Computed values

Compound & Symmetry & System & Theory & κL ∥ a (within one 100 nm grain) [W/m-K] & Lattice thermal conductivity κL of an individual 100 nm crystallite along the b axis [W/m-K] & Lattice thermal conductivity along the c axis within a single 100 nm grain [W/m-K] \\
\hline
cobalt scandium iridium oxide CoSc₂IrO₈ & Cmmm & at 300 K & r²SCAN+U & 6.7 & 6.1 & 6.7 \\